{"formula": "InxGa1−xP (x = 0.892)", "sg": "No. 216", "case": "chemically disordered alloy", "xc": "r²SCAN+rVV10", "mean nearest-neighbour In–P distance [angstrom]": 2.55, "mean nearest-neighbour Ga–P distance [angstrom]": 2.39}
{"formula": "orthorhombic Y2S3", "sg": "No. 62", "case": "zirconium substituting for yttrium (Zr_Y), 4c site at fractional coordinates (0.01, 0.25, 0.19), growth optimized for forming this defect", "xc": "r²SCAN with HSE06 band edges", "defect formation enthalpy with the Fermi energy at midgap [eV]": -0.55}
{"formula": "orthorhombic La2BaS4", "sg": "No. 62", "case": "(001) slab, S-terminated, with S and Ba beneath, from the bulk band edges", "xc": "HSE06", "valence band maximum below the vacuum level [eV]": 6.40}
{"formula": "orthorhombic IrVSi", "sg": "No. 62", "case": "(210) slab, Si-terminated, with V beneath", "xc": "r2SCAN", "magnetization integrated within the sphere around each topmost V atom [μB]": 2.01}
{"formula": "tetragonal ThOSe", "sg": "No. 129", "case": "fluorine substituting for selenium (F_Se)", "xc": "r²SCAN with HSE06 band edges", "(0/+1) CTL above the VBM [eV]": 1.60, "(0/+1) CTL below the CBM [eV]": 0.01}
{"formula": "CdSb-type ZnAs", "case": "interstitial hydrogen atom (H_i), under the most favorable growth conditions for the defect", "xc": "r²SCAN with HSE06 band edges", "formation energy (charge +1, Fermi level at VBM) [eV]": 1.32, "formation energy (charge -1, Fermi level at VBM) [eV]": 2.51}
{"formula": "CeMg2Ni9", "sg": "R-3m", "case": "(0001) surface, ending in half a plane of Ni over Mg", "xc": "r2SCAN", "outward displacement of the outermost Ni atoms relative to the slab centre [angstrom]": -0.07}
{"formula": "ZnSO4", "sg": "Pnma", "case": "O and S on each other's sites, charge: 0", "xc": "r2SCAN", "energy cost of swapping two nearby atoms [eV]": 9.65}
{"formula": "monoclinic Zn4Cu2Sr9O14", "sg": "No. 12", "case": "lithium substituting for zinc (Li_Zn), 4i, frac. coords. 0.39 0 0.8, growth conditions minimizing the defect's E_form", "xc": "r²SCAN with HSE06 band edges", "remark": "further charges may be stable", "defect formation enthalpy with the Fermi energy at midgap [eV]": 0.23}
{"formula": "gray Se", "case": "substitutional chlorine atom (Cl_Se), under the most favorable growth conditions for the defect", "xc": "r²SCAN+rVV10 with HSE06 band edges", "formation energy (charge +1, Fermi level at VBM) [eV]": 0.96, "formation energy (charge 0, Fermi level at VBM) [eV]": 1.43, "formation energy (charge -1, Fermi level at VBM) [eV]": 2.29}
{"formula": "wurtzite AlN", "case": "pair made of carbon substituting for nitrogen and lithium substituting for aluminum (C_N–Li_Al)", "xc": "PBE0", "remark": "C_N–Li_Al(+2) has rearranged away from the named sites; C_N–Li_Al can rearrange into a lower defect", "(−1/+2) CTL above the VBM [eV]": 2.17}
{"formula": "V3PN", "sg": "Cmcm", "case": "neutral V vacancy, site 8f at 0 0.37 0.05, V-rich", "xc": "r2SCAN", "ΔEf [eV]": 1.65}
{"formula": "CrNiAs2", "sg": "Pnnm", "case": "(100) surface, ending in As over CrNi, As, As, CrNi, As, As, CrNi, As and As", "xc": "r2SCAN", "E_vac − EF [eV]": 4.86}
{"formula": "Sc2ZnO4 spinel", "case": "zinc-on-scandium antisite (Zn_Sc)", "xc": "r²SCAN with HSE06 band edges", "remark": "further charges may be stable", "(−1/0) CTL above the VBM [eV]": 1.20, "(−1/0) CTL below the CBM [eV]": 3.68}
{"formula": "monoclinic Rb2Bi2Se3O9F2", "sg": "No. 8", "case": "missing fluorine atom (v_F), under the most favorable growth conditions for the defect", "xc": "r²SCAN with HSE06 band edges", "remark": "further charges may be stable", "formation energy (charge +1, Fermi level at VBM) [eV]": -1.35, "formation energy (charge 0, Fermi level at VBM) [eV]": 1.66, "formation energy (charge -1, Fermi level at VBM) [eV]": 4.41}
{"formula": "Cd0.938Fe0.062Se", "sg": "P63mc", "case": "random alloy", "xc": "HSE06", "calculated bandgap [eV]": 1.70}
{"formula": "monoclinic SnCa5Te6", "sg": "No. 12", "case": "(10-1) slab, SnCa5Te6-terminated, with SnCa5Te6 beneath, from the bulk band edges", "xc": "HSE06", "electron affinity [eV]": 2.51}
{"formula": "celestine (SrSO4)", "sg": "Pnma", "case": "(210) surface, ending in O over O and SrSO2", "xc": "r2SCAN", "position of filled surface states above the valence band edge [eV]": 0.62, "empty surface state depth below EC [eV]": 0.13, "direction-averaged surface stress (tensile positive) [N/m]": 1.2}
{"formula": "Si2N2O", "sg": "Cmc21", "case": "vacancy of O next to a vacancy of Si", "xc": "HSE06", "remark": "the host may rearrange around v_O–v_Si(+2); a lower state of v_O–v_Si(+2) may be missing", "(0/+2) CTL above the VBM [eV]": 1.96, "(0/+2) CTL below the CBM [eV]": 4.64}
{"formula": "wurtzite ZnSe", "sg": "P63mc", "case": "Co on Zn's site, in the growth that favours it most", "xc": "r²SCAN with HSE06 band edges", "formation energy (charge +1, Fermi level at VBM) [eV]": 0.12, "formation energy (charge 0, Fermi level at VBM) [eV]": 0.04, "formation energy (charge -1, Fermi level at VBM) [eV]": 2.23}
{"formula": "hexagonal NbSe2", "sg": "No. 194", "xc": "r²SCAN+rVV10", "monolayer EA [eV]": 5.52, "net magnetisation M of the isolated layer [μB per formula unit]": 1, "monolayer thickness between outermost atomic centers [angstrom]": 3.35, "single-layer strain on separation from the parent crystal [%]": 0.0, "layer-to-layer distance in the crystal [angstrom]": 6.50, "distance of closest approach between atoms of different layers [angstrom]": 3.74}
{"formula": "triclinic C18H12CuKN2O2", "sg": "No. 2", "case": "(010) slab, H-terminated, with H (out of CH), a half layer of H, C, a half layer of C, C (out of C2H), a half layer of C, a half layer of C, H, CH (out of C2H), a half layer of C, H, N, a half layer of H, C (out of CH), H, 2 C, C and H beneath", "xc": "r²SCAN+rVV10", "calculated band gap energy at the crystal face [eV]": 1.40}
{"formula": "monoclinic ZnSbO2Br", "sg": "No. 11", "xc": "HSE06", "calculated energy band gap of an isolated layer [eV]": 3.94}
{"formula": "cubic In2O3", "case": "missing oxygen atom (v_O)", "xc": "HSE06", "spin magnetic moment in the +2 charge state [μB]": 0, "spin magnetic moment in the +1 charge state [μB]": 1}